Simulation summary

Formula  Symmetry  Method  Mass density [g/cm³]  Mean nearest-neighbor separation [angstrom]  a-axis lattice constant [angstrom]  Unit-cell edge length c [angstrom]  Mean bond length between the Sn site and its 12 nearest neighbours [angstrom]
Ag2CuSn  I-4m2  GGA-PBEsol  9.823  2.854  4.134  7.875  2.877